Computed values

* Bi2SrY [#166]: r2SCAN+rVV10 λ_dip (reflectance) 400 nm, dip reflectance 23 %
* As3GeZr2 [#115]: r²SCAN λ_dip (reflectance) 620 nm, dip reflectance 45 %
* CuPtSc [#63]: r²SCAN λ_dip (reflectance) 420 nm, dip reflectance 42 %
* C15Nd12Re5 [#189]: r²SCAN λ_dip (reflectance) 580 nm, dip reflectance 41 %
* F6Hg2Pa [#162]: r²SCAN λ_dip (reflectance) 660 nm, dip reflectance 3 %
* BaLaZn10 [Pmmm]: r²SCAN λ_dip (reflectance) 660 nm, dip reflectance 60 %
* FeMg2Rh4Ti [#123]: r²SCAN λ_dip (reflectance) 610 nm, dip reflectance 54 %
* CaPtGa2 [Cmcm]: r²SCAN λ_dip (reflectance) 480 nm, dip reflectance 49 %
* Ir2La4Pd [#12]: r²SCAN λ_dip (reflectance) 500 nm, dip reflectance 37 %
* InIr5Ta4 [#47]: r²SCAN λ_dip (reflectance) 740 nm, dip reflectance 45 %
* CeCm4O10 [#139]: r²SCAN λ_dip (reflectance) 440 nm, dip reflectance 16 %
* In6Pd3Sr2 [#189]: r²SCAN λ_dip (reflectance) 410 nm, dip reflectance 43 %